Compound  Space group  Case  Method  Remark  Result
Au3Ag2Zn2  C2/m  (001) surface, 12.6 Å film  optB88-vdW  doubtful  electronic density of states near the Fermi level (within about 0.2 eV) 0.292 states/eV per atom
tungsten trioxide  P6$_3$/mcm, No. 193  nitrogen incorporated on the oxygen sublattice ($\mathrm{N_{O}}$) (next to 1 W), 1-in-18 replacement  r2SCAN+rVV10  -  substitution energy E$_{sub}$ 4.97 eV
Co$_2$ZnSn$_4$ (10$\bar{1}$1)  R$\bar{3}$m, No. 166  10.8 Å thick layer  HSE06  -  computed band gap 0.00 eV
Ti$_8$Ta (110)  I4/mmm, No. 139  18.4 Å thick layer  r²SCAN  -  mean nearest-neighbour distance 2.849 Å; slab thickness between the outermost nuclei 16.25 Å; shortest interatomic distance 2.776 Å
Hf$_2$Ta$_3$Mo$_3$C$_8$  P1, No. 1  -  HSEsol  -  electronic density of states near the Fermi level (within about 0.4 eV) 0.215 states/eV per atom
Zr$_6$CO$_2$ (10$\bar{1}$0)  P$\bar{3}$1m, No. 162  14.6 Å thick layer  GGA-PBEsol  -  surface energy γ 1.74 J m-2
Hf2Ta3Nb2C7  R-3m  -  r²SCAN  -  a-axis length 3.191 Å; c 54.79 Å
Ba$_2$SrCaS$_4$  P2/m, No. 10  arsenic incorporated on the sulfur sublattice ($\mathrm{As_{S}}$) (next to 3 Ba, 1 Ca and 2 Sr), 1-in-16 replacement  RS-DDH  doubtful: differences from other cells or methods may come from unequal k-meshes, smearings or other settings  largest local spin magnetic moment μ$_{spin}$ 0.348 Bohr magnetons
Mg$_8$Ag$_2$In  Imm2, No. 44  -  MACE-MPA-0 (machine-learned potential)  -  formation energy from the elements -0.09 eV atom⁻¹
Ir$_3$Rh$_3$Al$_8$  Pm, No. 6  -  r²SCAN  -  cell volume per atom 14.7 Å³/atom
TiIrSi  P31m  -  LDA  -  electronic density of states near the Fermi level (within about 0.4 eV) 0.676 states/eV per atom
Ta$_3$Cr$_5$N$_4$  P4mm, No. 99  neutral nitrogen-site vacancy ($\mathrm{V_{N}}$) (site 1 of 4), periodic cell with 48 atoms  r²SCAN  doubtful  mean radial shift ⟨Δr⟩ of the defect's first neighbours (negative if inward) -0.028 Å; maximum displacement of a host atom from its unrelaxed position 0.098 Å